{"formula": "rhombohedral perovskite LAO", "case": "Pdᵢ defect", "xc": "DFT-r2SCAN", "Bader charge on Pd for defect charge state q = +2 [e]": 0.77, "Bader charge on Pd for defect charge state q = +1 [e]": 0.48, "Bader charge on Pd for defect charge state q = 0 [e]": 0.09}
{"formula": "silicon carbodiimide nitride (Si₂CN₄)", "sg": "Aea2, orthorhombic", "case": "Pd_Si defect", "xc": "DFT-r2SCAN", "Bader charge on Pd for defect charge state q = +1 [e]": 1.16, "Bader charge on Pd for defect charge state q = 0 [e]": 1.12, "Bader charge on Pd for defect charge state q = -1 [e]": 1.01, "Bader charge on Pd for defect charge state q = -2 [e]": 0.82, "Bader charge on Pd for defect charge state q = -3 [e]": 0.47, "Bader charge on Pd for defect charge state q = -4 [e]": -0.07}
{"formula": "ordered Mg₀.₇₅Cd₀.₂₅Te", "sg": "P4̄3m, cubic", "case": "Pd_Cd defect, an ordered alloy", "xc": "r²SCAN+rVV10", "remark": "this charge state isn't settled", "Bader charge on Pd for defect charge state q = +1 [e]": 0.04, "Bader charge on Pd for defect charge state q = 0 [e]": 0.04}
{"formula": "C-type scandia", "case": "Pd_Sc defect, on the 8a site with 6 O neighbours at a mean 2.12 Å", "xc": "DFT-r2SCAN", "Bader charge on Pd for defect charge state q = +1 [e]": 1.50, "Bader charge on Pd for defect charge state q = 0 [e]": 1.26, "Bader charge on Pd for defect charge state q = -1 [e]": 1.02, "Bader charge on Pd for defect charge state q = -2 [e]": 0.58, "Bader charge on Pd for defect charge state q = -3 [e]": 0.04}